R3m Sb2TeSe2(0001) on I4/mmm Ba2SnO4(001) by r²SCAN+rVV10 with HSE06 band edges (remark: this method missed its lab check) -> VBO (Sb$_{2}$TeSe$_{2}$ relative to Ba$_{2}$SnO$_{4}$) 0.53 eV
YCo$_{2}$AsN (No. 63) by r²SCAN + spin-orbit coupling -> magnetic anisotropy energy density 0.20 MJ/m³, magnetocrystalline anisotropy (MCA) 0.043 meV per magnetic atom
VZn$_{3}$/AlGaN$_{2}$ (000$\bar{1}$) by r2SCAN meta-GGA -> specific interfacial energy 0.79 J m-2
Y$_{2}$ZnGe$_{2}$ (No. 12) by r2SCAN meta-GGA -> electric field gradient asymmetry η at the zinc nucleus 0.66
CaAu$_{2}$F$_{8}$ (No. 97) by r2SCAN meta-GGA -> rms displacement of Ca along c at 298 K 0.097 Å, √⟨u_⊥c²⟩ of Ca at 298 K 0.109 Å, rms displacement of Au along c at 298 K 0.106 Å, √⟨u_⊥c²⟩ of Au at 298 K 0.096 Å, rms displacement of F along c at 298 K 0.134 Å, √⟨u_⊥c²⟩ of F at 298 K 0.132 Å
CsPoF6 (R-3m) by r2SCAN meta-GGA -> E$_{f}$ -2.4 eV atom⁻¹
Ti2FeIr2AuAl2 (P-4m2), 197Au Mössbauer spectrum by r2SCAN meta-GGA -> gold quadrupole splitting Δ 0.57 mm/s, EFG V$_{zz}$ (Au) 5.41 ×10²¹ V/m², electric field gradient asymmetry η at the gold nucleus 0.00
Nb5Cr4Mn (P4/mmm) by r2SCAN meta-GGA -> average spin moment m$_{s}$ per Mn site including the moments it induces 0.37 μ_B
Fe$_{5}$C$_{2}$ (No. 15) by r²SCAN + spin-orbit coupling -> C orbital moment for magnetization along the b axis -0.002 μ_B, orbital moment μ$_{L}$ of C for spins parallel to [−0.09 0 1] -0.002 μ_B
Ni3Pd2AuSe8 (R3m) by r²SCAN + spin-orbit coupling -> magnetic anisotropy energy density -0.012 MJ/m³, magnetocrystalline anisotropy (MCA) -0.0069 meV per magnetic atom
BaCuScTe$_{2}$Se (No. 63), tellurium vacancy defect by DD-RSH-CAM (remark: further charges may be stable) -> (2+/0) charge transition level above the VBM 0.87 eV, (2+/0) charge transition level below the CBM 0.35 eV
SrIrGa (No. 12), Ir-193 Moessbauer spectrometry by r2SCAN meta-GGA -> iridium quadrupole splitting Δ -0.41 mm/s, EFG V$_{zz}$ (Ir) -2.61 ×10²¹ V/m², electric field gradient asymmetry η at the iridium nucleus 0.31